Simulation summary

1. gallium arsenide, Cr incorporated on the Ga sublattice, charge -1, spin 2, about Cs symmetry, nucleus: Cr with 4 As at 2.48 to 2.51 Å, part of the defect and with the most spin: PBEsol on HSE06 geometries (remark: not checked against measurements; rough, as it's sensitive to the k-mesh) nuclear quadrupole coupling e²qQ/h of ⁵³Cr 13.2 MHz
2. CH$_{3}$CH$_{2}$I* → CH$_{2}$CH$_{2}$I* + H* on Cp-precovered Ir(111) (1.9 Cp/nm²), supercell area of 1.61 nm²: r2SCAN+rVV10//rev-vdW-DF2 (remark: the same calculation in rev-vdW-DF2 missed its lab check on clean surfaces' barriers; the layer has a lower arrangement that the search missed; further bonds break past the saddle) activation energy (E$_{a}$) relative to the adsorbed reactant state 0.26 eV, activation energy of the reverse reaction from the separately adsorbed products 0.58 eV
3. gas-phase dissociative electron attachment e⁻ + ScCl2(NEt2) → ScCl2⁻ + NEt2: B2GP-PLYP-D3(BJ)//ωB97X-D3(BJ) (remark: not checked against measurements) thermochemical threshold at 0 K 2.52 eV
4. an N vacancy near the interface of SiO2 on the polar faces of GaN, 5.9 Å into the GaN from interface 2, the N face, (000-1), of GaN against SiO2, at a site bonded to 4 Ga: TASK (remark: one site in one model; a metastable level in HSE06; not converged with the cell's size; the same calculation in HSE06 missed its lab check) energy of the +3/+2 transition level relative to the valence-band edge of GaN 0.11 eV
5. a free-standing (010) film of 6 cation layers cut from polar orthorhombic (Pca21) Hf0.5Zr0.5O2, polar axis c, Hf and Zr in alternate planes, 2×1 cell, bare, doped with 1 Si for Hf per 53 Å² cell, dopants in the second cation layer: PBEsol on r2SCAN+rVV10 geometries (remark: the same calculation in r2SCAN+rVV10 missed its lab check) ΔE$_{seg}$ of Si from the film centre (favourable if < 0) -0.848 eV per Si
6. α-cristobalite SiO2(101) with 4.9 single silanols per nm², band of the antisymmetric C-H stretch of CH3 bonded to N (the lower in wavenumber of 2 such; 2 modes per cell) at the reacting site after the step Al-O-H* + Hf(NMe2)4 → Al-O-Hf(NMe2)3* + HNMe2 (earlier: AlMe3 monomer binds at O-H and loses Me as CH4, then H2O replaces the grafted group's Me with OH, releasing CH4 (twice)), 1.6 nm² cell: r2SCAN+rVV10 (remark: such values missed their lab check in r2SCAN+rVV10; the product may have lower forms) ω$_{harm}$ (intensity-weighted mean) 2969 cm^-1, Morse-corrected vibrational frequency 2840 cm^-1, harmonic frequency of the deuterated isotopologue (D replacing H) 2199 cm^-1
7. (100) HfF$_{4}$ surface, ligand transfer F* + CH3COOH → CH3COO* + HF, which hands CH3COO to a top Hf atom (originally bonded to 6 F), 1.52 nm² supercell: HSE06-D3(BJ)//r2SCAN+rVV10 (remark: r2SCAN+rVV10 missed its lab check on barriers; the product has a lower form) overall barrier height with desorption, max(E$_{j}$ − E$_{i}$) for state j after state i 1.58 eV
8. amorphous GaZnO_x (Ga/Zn = 1/2), O atom (bonded to 1 Ga and 3 Zn; 2.96 Å from the defect) at an O vacancy holding one H (charge +1; as H on metal; the missing O was bonded to 1 Ga and 2 Zn; nearest metals Ga at 1.7 Å, Zn at 2.0 Å, Zn at 2.1 Å, Ga at 3.0 Å and Zn at 3.4 Å): r2SCAN (remark: not checked against measurements; a learned potential made the glass; without the cell's charged background, about 0.2 eV higher per unit of positive charge; with the core hole its sign may differ) O 1s XPS binding energy shift (initial-state approximation) referenced to the mean of all O sites in the defect-free film 0.88 eV, change in the atom's initial-state O 1s binding energy on introducing the defect 0.45 eV